{"formula": "B33 ZrNi", "sg": "Cmcm", "case": "(010) surface, 9.9 Å film", "xc": "PBE", "theoretical band gap [eV]": 0.0, "measured": "bulk ZrNi (CrB type, Cmcm): band gap 0 eV (a metal, no gap)"}
{"formula": "rhombohedral Cu3HgC", "sg": "R-3m", "case": "Pb replacing Hg (PbHg), 1 in every 7 substituted", "xc": "PBEsol", "density of states within about 0.4 eV of the Fermi level [states/eV per atom]": 0.281}
{"formula": "trigonal ScGaN2", "sg": "P3m1", "case": "(11-20)-oriented surface, 10.2 Å thick", "xc": "PBE", "ionization energy [eV]": 4.3}
{"formula": "trigonal InAl3N4", "sg": "P3m1", "case": "neutral vacant In site (VIn), simulation box of 32 atoms", "xc": "r²SCAN", "remark": "doubtful", "theoretical widest gap near the Fermi level [eV]": 0.585}
{"formula": "YSc2N3", "sg": "Immm", "case": "(010) surface, 6.9 Å film", "xc": "r²SCAN", "ionization energy [eV]": 3.4}
{"formula": "W3Ge2Si4", "sg": "C2/m", "xc": "PBEsol", "density of states within about 0.2 eV of the Fermi level [states/eV per atom]": 0.114}
{"formula": "TaMoSe4", "sg": "P-6m2", "case": "V substituting for Mo, under -0.75% of biaxial strain in the (0001) plane, 1 in 4", "xc": "PET-OMAD-S (machine-learned potential)", "remark": "doubtful: it includes the strain energy of another functional's geometry", "substitution energy [eV]": -0.2}
{"formula": "Sn2GeSi", "sg": "R3m", "xc": "WC", "density of states within about 0.4 eV of the Fermi level [states/eV per atom]": 0.208}